At the PBEsol on HSE06 geometries level, scandium substituting for silicon in 4H-SiC (4H polytype, charge 0, spin 1/2, on the quasi-cubic site of Si, about Cs symmetry, nucleus: C with 4 Si at 1.87 to 1.89 Å, 2.95 Å from the atom with the most spin, mean of 2 alike) shows a carbon-13 contact hyperfine coupling of 2.00 MHz, a ¹³C anisotropic hyperfine parameter b (A∥ = a + 2b) of 2.12 MHz and a net spin within the atom's Voronoi cell of 0.018 electrons.
At the r²SCAN on HSE06 geometries level, substitutional silver in diamond (C) (charge +2, spin 1/2, about C3v symmetry, nucleus: C with 4 C at 1.52 to 1.54 Å, 5.45 Å from the atom with the most spin, mean of 3 alike) (remark: in a test radical the isotropic part was over 25% off the all-electron value) shows a carbon-13 contact hyperfine coupling of 6.65 MHz and a ¹³C anisotropic hyperfine parameter b (A∥ = a + 2b) of 1.05 MHz.